Calculated properties

| Compound | Symmetry | System | Method | Remark | Result |
|---|---|---|---|---|---|
| (100) monoclinic V10Mn surface | C2/m, no. 12 | thickness t = 6.9 Å | r2SCAN+rVV10 | - | surface energy 3.28 J/m² |
| tetragonal CaHfV2O8 | I-4m2, no. 119 | - | PET-OMAD-S (machine-learned potential) | without LO-TO splitting | highest zone-center phonon frequency 902 cm⁻¹ |